Si2N2O [Cmc21], Al on Si's site next to O on N's site, charge -1, spin 1/2, about C1 symmetry, nucleus: Al with 2 O at 1.71 to 1.74 Å and 2 N at 1.83 to 1.84 Å, part of the defect, 3.65 Å from the atom with the most spin | DD-PBE0 on HSE06 geometries (remark: this charge is never the stable one; the isotropic part lacks core polarization) | isotropic ²⁷Al HFCC: -0.11 MHz | ²⁷Al anisotropic hyperfine constant b (A∥ = a + 2b): 0.24 MHz
Si2H6* → SiH3SiH2* + H* elementary reaction on Si-terminated IrSi ((011) facet, axes b < a < c) with an Si precoverage of 7.6 per nm², slab area 1.57 × 10⁻¹⁴ cm² per cell | RPBE//rev-vdW-DF2 (remark: the reactant is unbound in this method, so this means little) | activation barrier relative to the adsorbed reactant: 0.26 eV